Formula; Symmetry; Case; Functional; Remark; Mean electron mass [m_e]; measured
SnSiO4; C2; -; DFT (PBE); -; 0.66; -
TiSiC₂; P3m1; (0001) biaxial strain, ε = -1.5%; optB88-vdW; doubtful; 0.95; -
Ti₂CaSrO₆; I4̄2m; -; AM05; doubtful; 0.80; -
Cd2Zn3S4Se; R3m; on the lattice of Mg2Zn3S4Se; DFT (PBE); -; 0.16; -
LaFe3B4O12; R32; -; DFT (PBEsol); "not the ground state; doubtful"; 7.02; -
ordered Zr₀.₇₅Hf₀.₂₅O₂; P4/mmm; 1.5 GPa; PBE+rVV10L; -; 0.83; -
CdMgC2S6; R-3; -; DFT (PBE); -; 0.51; -
Na2GeO3; Cmc21; -; DFT-LDA; -; 0.41; -
defect chalcopyrite Al₂CdTe₄; I4̄; (001) biaxial strain, ε = -3%; RPBE+D3; -; 0.30; -
Ga4TeSeS2; -; sheet; PBEsol+D3(BJ); -; 0.20; -
In2GeSiO7; Cm; -1.5% biaxial strain in the (001) plane; r2SCAN meta-GGA; -; 0.32; -
Mg₃SeTe₂; P3̄m1; -; revPBE; -; 0.24; -
Be4Se3S5; P1; -; r²SCAN+D3(BJ)-ATM; -; 0.41; -
SnBi₂CaO₆; R3̄; (0001) biaxial strain, ε = +0.75%; SCAN; -; 0.57; -
monoclinic ZrO₂; P2₁/c; -; DFT-LDA; -; 1.33; -
KAu3S2; C2/m; -0.75% biaxial strain in the (001) plane; DFT (PBE); -; 0.38; -
PbSnCaCl₆; P312; (0001) biaxial strain, ε = +2.4%; DFT (PBE); -; 0.69; -
CuBS₂; R3m; -; DFT (PBE); doubtful: the gap is so narrow that the bands may be inverted; 0.30; -
Zr₃Sr₂BaO₉; P3̄m1; -; DFT (PBEsol); -; 0.49; -
Zn2SO4; P2/c; +1.5% biaxial strain in the (001) plane; DFT-LDA; -; 0.38; -
CdSn₅O₆; Cm; -; PBE+D3(BJ); -; 0.27; -
BN; Fmm2; -; rev-vdW-DF2; -; 0.48; -
ordered LiCl₀.₇₅Br₀.₂₅; C2/m; (010) biaxial strain, ε = -2.4%; DFT (PBEsol); -; 0.45; -
ZnGaInO₄; R3m; (0001) biaxial strain, ε = +1.5%; r2SCAN meta-GGA; -; 0.22; unstrained ZnGaInO4 (amorphous): electron mass 0.34 m_e